Simulation summary

lonsdaleite-type elemental tin; r2SCAN; frequency of the lowest Γ-point optical mode (negative values denote imaginary frequencies) 30.82 1/cm
orthorhombic ordered Sc0.75Al0.25N (space group Pmmm, orthorhombic), (100)-plane biaxial strain: -0.75%; r2SCAN; frequency of the lowest Γ-point optical mode (negative values denote imaginary frequencies) 43.12 1/cm
trigonal ordered Ga0.5Al0.5P (space group P3m1, trigonal); PBEsol; frequency of the lowest Γ-point optical mode (negative values denote imaginary frequencies) 86.80 1/cm; mean electronic dielectric constant ε_∞ 9.444; zero-frequency electronic refractive index (directional average) 3.073
cubic Na2NiF6 (space group Fm-3m, cubic); PBEsol; frequency of the lowest Γ-point optical mode (negative values denote imaginary frequencies) -97.30 1/cm
CaAl2Si2 (space group P-3m1), +2% biaxial strain in the (0001) plane; r2SCAN; frequency of the lowest Γ-point optical mode (negative values denote imaginary frequencies) 119.4 1/cm
trigonal TiSiC2 (space group P3m1, trigonal); r2SCAN; frequency of the lowest Γ-point optical mode (negative values denote imaginary frequencies) 99.86 1/cm
orthorhombic CaMgAsCl (space group Pmm2, orthorhombic); SevenNet-0 (machine-learned potential); frequency of the lowest Γ-point optical mode (negative values denote imaginary frequencies) 69.44 1/cm
Al2B2N3As (space group Pmm2); rev-vdW-DF2; frequency of the lowest Γ-point optical mode (negative values denote imaginary frequencies) -271.6 1/cm
orthorhombic Y2Al3N5 (space group Immm, orthorhombic), in the Y2Sc3N5 lattice; PET-MAD-S 1.6 (machine-learned potential); frequency of the lowest Γ-point optical mode (negative values denote imaginary frequencies) -321.5 1/cm
BaSrF4 (space group P4/nmm); PBEsol; frequency of the lowest Γ-point optical mode (negative values denote imaginary frequencies) 64.21 1/cm; mean electronic dielectric constant ε_∞ 2.357; zero-frequency electronic refractive index (directional average) 1.535; birefringence Δn (n_e − n_o) 0.002
orthorhombic nickel monosilicide (NiSi) (space group Pmmn, orthorhombic); PBE; frequency of the lowest Γ-point optical mode (negative values denote imaginary frequencies) 174.9 1/cm
rhombohedral Pb3HgSe4 (space group R-3m, rhombohedral); PET-OMat-S (machine-learned potential); frequency of the lowest Γ-point optical mode (negative values denote imaginary frequencies) 16.58 1/cm
hexagonal Mg2Bi (space group P6/mmm, hexagonal); PBEsol; frequency of the lowest Γ-point optical mode (negative values denote imaginary frequencies) -94.55 1/cm
orthorhombic Zn3SeTe2 (space group Imm2, orthorhombic); PBE; frequency of the lowest Γ-point optical mode (negative values denote imaginary frequencies) 56.44 1/cm
Fe3Co4PtPd4 (space group Pmm2); SevenNet-0 (machine-learned potential); frequency of the lowest Γ-point optical mode (negative values denote imaginary frequencies) 54.70 1/cm
tetragonal ordered Sc0.5In0.5N (space group P4/mmm, tetragonal), uniaxial [110] strain of -1%; SevenNet-l3i5+D3(BJ) (machine-learned potential); frequency of the lowest Γ-point optical mode (negative values denote imaginary frequencies) 148.1 1/cm
tetragonal MgCo4O5 (space group I-4, tetragonal); rigid-ion Morse (force field); frequency of the lowest Γ-point optical mode (negative values denote imaginary frequencies) 161.0 1/cm
CsCl-type SiRu (space group Pm-3m, cubic), (001)-plane biaxial strain: -1.6%; PET-OMat-S (machine-learned potential); frequency of the lowest Γ-point optical mode (negative values denote imaginary frequencies) 249.1 1/cm
ZrSnSe4, freestanding sheet, +2.4% equibiaxial in-plane strain; PET-OMat-S (machine-learned potential); frequency of the lowest Γ-point optical mode (negative values denote imaginary frequencies) 13.43 1/cm
Co2ZrV2 (space group I4/mmm); PET-OMat-S (machine-learned potential); frequency of the lowest Γ-point optical mode (negative values denote imaginary frequencies) 118.3 1/cm
CuPt-ordered Ga0.5Al0.5As, uniaxial [1-100] strain of +3%; GFN1-xTB (tight binding); frequency of the lowest Γ-point optical mode (negative values denote imaginary frequencies) 42.27 1/cm
ordered W0.5Mo0.5Se2, freestanding sheet, +1% equibiaxial in-plane strain; PBEsol; frequency of the lowest Γ-point optical mode (negative values denote imaginary frequencies) 100.2 1/cm
tetragonal TiSnSe4 (space group I-4m2, tetragonal); PBE; frequency of the lowest Γ-point optical mode (negative values denote imaginary frequencies) -73.04 1/cm
trigonal InYAl4N6 (space group P3m1, trigonal); PET-MAD-S 1.6 (machine-learned potential); frequency of the lowest Γ-point optical mode (negative values denote imaginary frequencies) 41.81 1/cm